Q: What does r2SCAN's bands with HSE06's correction to the gap (without spin-orbit coupling) give for SrZnOSe [No. 186] (temperature: 600, carriers: holes, doping: 19)?
A: The theoretical band gap of the band structure used is 3.26 eV.

Q: What does r2SCAN's bands with HSE06's correction to the gap (without spin-orbit coupling) give for CuZn₂AlS₄ [No. 121] (temperature: 300, carriers: electrons, doping: 19)?
A: The theoretical band gap of the band structure used is 3.14 eV.

Task: estimate the r2SCAN's bands with HSE06's correction to the gap (without spin-orbit coupling) result for CuGa3P2Se2 [P-4m2] (temperature: 600, carriers: holes, doping: 19).
Answer: theoretical band gap of the band structure used 1.57 eV